DFT results

Formula; System; Theory; Remark; Direction-averaged linear strain of the lattice at zero stress [%]; Relative change in lattice parameter c on relaxing the cell [%]; Stress-free strain perpendicular to c [%]; Linear lattice strain per unit dopant concentration [Å³]; Calculated strain-only band gap change ΔEg on doping [eV]
selenium-doped R3m InGaZnO4 with a dopant concentration of 1.4×10²¹ cm⁻³ (2.78% of the oxygen sites); crystal with Ga and Zn in separate layers, periodic array of neutral dopants, site beside 1 Ga and 3 Zn, at the undoped r2SCAN lattice, site symmetry m; DFT-r2SCAN; "not checked against measurements; another form is close in energy, and other methods may prefer it"; 0.704; 1.127; 0.492; 5.16; -0.092